{"compound": "interfacial Ge dangling bond (Si₂Ge back-bonds) at SiO2 on unstrained Si0.5Ge0.5(001)", "system": "0.9 Å into the Si0.5Ge0.5 from interface 1, total charge 0, reaction: Ge-H + H′2 → Ge-H′ + HH′", "method": "r2SCAN+rVV10", "remark": "one path at one site in one model; HSE06 and r2SCAN have different tops; the same calculation in HSE06 missed its lab check", "energy of the transition state relative to the neutral passivated site alone and H2 in the gas [eV]": 3.23}